{"formula": "F-covered α-cristobalite SiO2(101) (F coverage = 4.9 nm⁻²)", "case": "C atom (bonded to H and 2 C; one of 3 alike) of intact adsorbed pyridine, at a coverage of 0.61/nm²", "xc": "r2SCAN on r2SCAN+rVV10 geometries", "Bader charge on C in the ground state [e]": 0.06, "atoms-in-molecules (AIM) charge on C with the core vacancy present and its charge counted [e]": -1.22, "core-hole-induced increase in the adsorbate's Bader electron count (overestimates CT)": 0.08, "peak-to-peak variation of the initial-state carbon 1s shift among like atoms [eV]": 0.29}
{"formula": "Ru(0001), with a quarter layer of O in hcp hollows (2×2)", "case": "C atom (in C4H12N2Si; bonded to 3 H and N; C-N 1.46 Å; one of 2 alike) of reacted SiH2(NMe2)2 (split into C4H12N2Si (on O and Ru) and 2 × H (on Ru)), coverage 0.99 per nm²", "xc": "r2SCAN on r2SCAN+rVV10 geometries", "remark": "other products may be lower", "Bader charge on C in the ground state [e]": 0.35, "peak-to-peak variation of the initial-state carbon 1s shift among like atoms [eV]": 0.18}